Simulation summary

With r2SCAN+rVV10, we obtain for Nb2CSb2 in R-3m a 5p-projected electron count per Sb site in the occupied bands of 3.2 and a mean energy of the filled antimony 5p states measured from the Fermi level of -3.01 eV.